DFT results

| crystal | case | functional | ∠(F–Nb–F)_max [°] |
|---|---|---|---|
| gaseous NbPhF4 | name: tetrafluoro(phenyl)niobium | ωB97X-D3(BJ) | 178 |